formula & space group & method & remark & B/G & longitudinal acoustic velocity [km s⁻¹] & v$_{t}$ [km s⁻¹] & v$_{m}$ [km s⁻¹] & T$_{Debye}$ [K] & minimum lattice thermal conductivity [W m⁻¹ K⁻¹] \\
\hline
Mg11Mn2O13 & Immm & r2SCAN+U & - & 1.38 & 9.13 & 5.55 & 6.13 & 859 & 2.5 \\
CoGaCrO4 & P4122 & r2SCAN+U & - & 2.40 & 7.37 & 3.81 & 4.27 & 582 & 1.7 \\
TaRuGa & No. 189 & r2SCAN & metallic, and in good metals electrons carry most of the heat & 2.60 & 5.17 & 2.60 & 2.92 & 349 & 0.93 \\
SrRh$_{2}$Ga$_{5}$ & No. 71 & r2SCAN & metallic, and in good metals electrons carry most of the heat & 2.41 & 4.07 & 2.10 & 2.35 & 265 & 0.66 \\
Sr$_{2}$ZnFeO$_{6}$ & No. 225 & r2SCAN+U & metallic, and in good metals electrons carry most of the heat & 2.04 & 6.38 & 3.48 & 3.88 & 510 & 1.4 \\
Ca$_{2}$PbO$_{4}$ (calcium orthoplumbate) & No. 55 & r2SCAN & - & 2.00 & 5.71 & 3.13 & 3.49 & 433 & 1.2 \\
BiIn$_{2}$IrO$_{8}$ & No. 65 & r2SCAN & - & 2.37 & 5.71 & 2.96 & 3.32 & 424 & 1.2 \\
CaAu2ZnAl & I-4m2 & r2SCAN & metallic, and in good metals electrons carry most of the heat & 6.03 & 3.38 & 1.25 & 1.42 & 155 & 0.44 \\